r2SCAN+rVV10 run on bilayer of Li₂Pt(OH)₆ (remark: this method failed a lab check: normal stiffness) finished: out-of-plane interlayer stiffness = 225.6 GPa/nm
r2SCAN+rVV10 run on arsenene on WSTe finished: binding energy per unit area = 14.31 meV/Å^2, interlayer distance = 3.868 Å, interface dipole Δ = 0.119 eV
r2SCAN+rVV10 with HSE06 band edges run on F-43m TaRuSb(110) on Pnma GeS(100) finished: Ev(film) - Ev(substrate) = 0.55 eV, Ec(film) - Ec(substrate) = 0.11 eV
r2SCAN+rVV10 run on P21/m Ta2Se3(10-1) on P63mc CdS(10-10) finished: d_min (film–substrate) = 2.87 Å, interface dipole Δ = -0.53 eV
r²SCAN run on NiSi(001)/Si(001) interface with Sc substituted for Ni, 1.12×10¹⁴ per cm² (remark: another sort of site lies lower; a nearly equal site gives another shift; the contact is strongly strained; an idealized interface; this method failed its lab check) finished: dopant energy at the interface relative to that in bulk NiSi = -2.32 eV
r2SCAN with HSE06 band edges run on LaIr₂/4H-SiC(000-1) Schottky contact (remark: this method failed its lab check) finished: ΦBn = 1.24 eV, ΦBp = 1.89 eV
r²SCAN run on TaMoN/Ge(100) Schottky contact finished: interface energy per unit area = 0.76 J m-2
a dielectric-dependent hybrid+SOC run on KNbO3/BiGa0.25Sc0.75O3 on SrTiO3(001) (remark: this method failed a lab check: barrier for electrons) finished: Ec(second layer) - Ec(first layer) = 1.492 eV